Relaxed structures from a DFT study of Bi on Zn's site in MgZn3Se4 (P-43m)

They can include metastable forms and reference structures, such as a clean host or a free molecule. Learned potentials proposed many of the starting structures, and made any amorphous part.

A periodic cell (BiMg6Se24Zn17, charge -2, net moment 1 μB), relaxed in DD-RSH-CAM with forces of up to 0.11 eV/Å left:
48
Lattice="-5.7376 -5.7376 5.7376 -5.7376 5.7376 5.7376 -5.7376 0 -11.4751" pbc="T T T"
Se -7.527 1.221 -7.156
Se -10.062 -1.522 -7.133
Mg -5.7 0.141 -5.821
Zn -8.672 2.868 -5.793
Zn -8.572 -2.915 -5.727
Mg -11.455 5.732 -5.703
Se -7.133 -1.419 -4.356
Se -9.969 -4.315 -4.334
Se -10.098 1.498 -4.309
Se -4.261 1.362 -4.127
Zn -8.429 0.228 -3.05
Zn -5.762 -2.814 -2.866
Zn -11.502 2.9 -2.847
Zn -2.887 -0.085 -2.737
Bi -11.155 -2.641 -1.859
Se -12.92 1.44 -1.5
Se -7.074 1.699 -1.534
Se -10.011 4.325 -1.5
Se -4.372 -1.466 -1.352
Se -9.145 -0.789 -1.001
Zn -8.983 -3.249 -0.335
Mg -11.375 -0.017 -0.119
Mg -6.036 -0.064 -0.009
Zn -8.644 2.88 -0.033
Se -12.896 -1.471 1.334
Se -1.504 -1.471 1.445
Se -4.434 1.407 1.363
Se -10.045 1.522 1.485
Se -7.242 4.281 1.48
Se -7.254 -1.594 1.562
Zn -14.306 -0.025 2.743
Zn -11.363 -2.713 2.788
Zn -3.086 -0.102 2.759
Zn -8.551 0.027 2.823
Zn -5.747 2.858 2.846
Zn -5.812 -2.883 2.976
Se -12.897 1.389 4.213
Se -10.015 -1.341 4.267
Se -7.211 1.502 4.288
Se -7.25 -4.333 4.364
Zn -8.71 -2.857 5.713
Mg -11.502 0.013 5.784
Mg -5.826 -0.046 5.753
Zn -8.667 2.83 5.772
Se -7.307 -1.5 7.104
Se -10.077 1.473 7.262
Zn -8.581 -0.041 8.527
Se -10.049 -1.441 9.967

A periodic cell (BiMg6Se24Zn17, charge -3), relaxed in DD-RSH-CAM:
48
Lattice="-5.7376 -5.7376 5.7376 -5.7376 5.7376 5.7376 -5.7376 0 -11.4751" pbc="T T T"
Se -7.408 1.354 -7.293
Se -10.061 -1.517 -7.149
Zn -8.583 -2.962 -5.75
Mg -5.736 0.192 -5.843
Zn -8.564 2.905 -5.836
Mg -11.457 5.634 -5.745
Se -9.995 -4.391 -4.433
Se -7.149 -1.42 -4.406
Se -10.069 1.533 -4.377
Se -4.294 1.295 -4.069
Zn -8.336 0.349 -3.127
Zn -5.815 -2.852 -2.889
Zn -11.493 2.881 -2.867
Zn -2.934 -0.136 -2.675
Bi -10.907 -2.439 -1.798
Se -7.014 1.865 -1.553
Se -7.211 -4.308 -1.461
Se -12.881 1.416 -1.501
Se -10.067 4.331 -1.477
Se -4.441 -1.523 -1.326
Se -8.889 -0.608 -1.046
Mg -11.346 -0.179 -0.161
Zn -8.919 -3.083 -0.094
Mg -6.254 -0.122 -0.129
Zn -8.678 2.879 -0.041
Se -4.513 1.303 1.307
Se -1.534 -1.499 1.444
Se -12.968 -1.387 1.413
Se -10.081 1.482 1.462
Se -7.275 4.261 1.508
Se -7.3 -1.646 1.617
Zn -11.314 -2.624 2.71
Zn -3.06 -0.053 2.781
Zn -14.384 0.035 2.806
Zn -8.581 0.051 2.841
Zn -5.746 2.8 2.805
Zn -5.816 -2.937 3.01
Se -4.311 4.237 4.177
Se -9.993 -1.33 4.298
Se -7.206 1.48 4.31
Se -7.272 -4.373 4.395
Zn -8.741 -2.894 5.765
Mg -5.824 -0.093 5.796
Mg -11.549 -0.007 5.777
Zn -8.704 2.798 5.787
Se -7.292 -1.57 7.151
Se -10.091 1.421 7.279
Zn -8.547 -0.066 8.545

A periodic cell (BiMg6Se24Zn17, net moment 1 μB), relaxed in DD-RSH-CAM:
48
Lattice="-5.7376 -5.7376 5.7376 -5.7376 5.7376 5.7376 -5.7376 0 -11.4751" pbc="T T T"
Zn -8.649 -0.015 -8.536
Se -7.228 1.428 -7.204
Se -10.046 -1.49 -7.127
Zn -8.532 -2.881 -5.778
Zn -8.623 2.805 -5.774
Mg -5.792 0.004 -5.742
Se -9.794 -4.569 -4.484
Se -4.282 1.413 -4.273
Se -10.027 1.452 -4.258
Se -7.208 -1.47 -4.245
Bi -11.095 -2.448 -3.234
Zn -8.529 0.088 -2.858
Zn -11.461 2.882 -2.886
Zn -5.746 -2.844 -2.822
Zn -2.892 -0.024 -2.84
Se -7.216 -4.281 -1.451
Se -12.899 1.439 -1.507
Se -4.303 -1.448 -1.411
Se -7.146 1.527 -1.438
Se -10.041 4.269 -1.428
Se -9.749 -1.205 -1.14
Mg -5.785 -0.009 0.029
Zn -8.618 2.872 0.015
Zn -8.529 -2.922 0.127
Mg -11.524 0.069 0.098
Se -12.93 -1.531 1.428
Se -1.516 -1.474 1.508
Se -4.322 1.42 1.491
Se -10.026 1.51 1.511
Se -7.22 4.293 1.466
Se -7.195 -1.435 1.555
Zn -11.446 -2.869 2.829
Zn -5.769 2.868 2.847
Zn -14.274 -0.125 2.925
Zn -8.624 0.043 2.909
Zn -5.784 -2.852 2.954
Se -10.078 -1.427 4.243
Se -7.247 -4.29 4.319
Se -7.214 1.505 4.294
Se -4.322 4.238 4.282
Zn -8.768 -2.924 5.686
Mg -5.768 0.026 5.745
Mg -5.826 5.646 5.72
Mg -11.498 0.008 5.754
Zn -8.641 2.863 5.776
Se -7.558 -1.241 6.992
Se -10.115 1.518 7.225
Zn -8.757 0.078 8.672
